Calculated properties

rev-vdW-DF2//r2SCAN+rVV10 predicts that the etch step *MoCl2 + *Cl → MoCl3(g) (the Mo is an adatom, and takes Cl from the terrace) on Mo(110) with 3.6 Cl/nm² on the terrace (cell area 1.12 nm²) (remark: not checked against measurements; other bonds change too; the open-shell product is less sure) has a reaction energy to the separated products of 6.10 eV, an energy of the desorbed gaseous product relative to its adsorbed state of 4.97 eV and a desorption energy of the gaseous product from its lowest adsorbed form found of 5.14 eV.

r2SCAN+rVV10//rev-vdW-DF2 predicts that the reaction cyclo[C(C(C)(CH2))CHCHC(CO)CHCH]* → cyclo[C(C(C)(CH2))CHCHCCHCH]* + CO* on Ru(10-11) (remark: not checked against measurements) has a ΔE_r (each adsorbed species calculated separately) of 0.17 eV.

optB88-vdW//rev-vdW-DF2 predicts that the reaction TiCl4* + SiI3* → TiCl3* + SiClI3* on Si-terminated C49-TiSi2(021) (axes a < c < b) (remark: this method puts whole depositions too far uphill; the surface itself rearranges; an adsorbate has partly split) has a ΔE_r (each adsorbed species calculated separately) of 0.11 eV.

rev-vdW-DF2 predicts that the elementary step CF3CO* + * → CCF3* + O* on Ir(111) (remark: not checked against measurements) has a ΔE_r (each adsorbed species calculated separately) of -0.44 eV.

RPBE//rev-vdW-DF2 gives the surface reaction NH2_ads → NH_ads + H_ads on NiAl(110), Al/Ni termination (remark: not checked against measurements) a ΔE_r (each adsorbed species calculated separately) of -0.01 eV.

r2SCAN+rVV10//rev-vdW-DF2 gives the reaction cyclo[C(CHCH2)CHCHCHCH]* + O* → cyclo[C(CHCH)CHCHCHCH]* + OH* on Ni(111) (remark: not checked against measurements) a ΔE_r (each adsorbed species calculated separately) of 0.01 eV.

HSE06-D3(BJ)//r2SCAN+rVV10 predicts that the reaction O-[C3H9Si]* + MoF6 → O-MoF5* + [C3H9Si]F at a full inhibitor layer of (dimethylamino)trimethylsilane (bound by SiMe3(NMe2) + H* → SiC3H9* + C2H7N; 2.7 per nm²), less one molecule per cell, on amorphous Al2O3 with 7.2 OH/nm² (supercell area of 1.11 nm²) (remark: not checked against measurements; one patch of a glass that a learned potential made; the slab has a lower form) has an E(adsorbed products) − E(separated reactants) of -1.73 eV and a reaction energy including product desorption, relative to the separated reactants of -1.24 eV.

optB88-vdW//rev-vdW-DF2 predicts that the reaction Si2* → 2 Si* on Ni-terminated δ-Ni2Si(100) (axes b < a < c) (remark: not checked against measurements; the surface itself rearranges) has a ΔE_r (each adsorbed species calculated separately) of 0.01 eV.

r2SCAN+rVV10 predicts that the reaction O-H* + (O)2Ti(OiPr)2* → (O)3Ti(OiPr)* + iPrOH (later ligand exchange; following O-H* + Ti(OiPr)4 → O-Ti(OiPr)3* + iPrOH and then O-H* + O-Ti(OiPr)3* → (O)2Ti(OiPr)2* + iPrOH; the grafted Ti is bonded to two O of the surface) on hydroxylated anatase-phase TiO2 (001), terminal OH site density 4.7 per nm² (surface supercell of 1.28 nm²) (remark: not checked against measurements) has an E_rxn to the isolated products, best site sampled of 0.97 eV.

rev-vdW-DF2//r2SCAN+rVV10 gives the reaction RuO4 → RuO4* (in which the surface's Si-N bond parts) at a full inhibitor layer of benzenethiol (bound by PhSH + NH2* → C6H5S* + NH3; 3.4 per nm²), less one molecule per cell, on amorphous Si3N4 with 4.3 NH2 and 4.3 NH per nm² (1.16 nm² cell) (remark: not checked against measurements; its edge-sharing tetrahedra may be unusually reactive; one patch of a glass that a learned potential made; other bonds change too; the slab has a lower form) an E(adsorbed products) − E(separated reactants) of 0.84 eV.

optB88-vdW//rev-vdW-DF2 gives Br atom transfer from adsorbed SiBr4 to the Si-terminated TaSi2(10-12) surface, leaving SiBr3* (remark: not checked against measurements) a ΔE_r (each adsorbed species calculated separately) of -1.27 eV.

rev-vdW-DF2//r2SCAN+rVV10 gives the reaction O-H* + MoOF4 → O-MoF4(OH)* on Cu2O(100) with a bridging OH density of 5.6 nm⁻², as a model of the native oxide on Cu (supercell area of 1.43 nm²) (remark: not checked against measurements) a reaction energy before product desorption, relative to the separated reactants, with the surface annealed of -1.15 eV.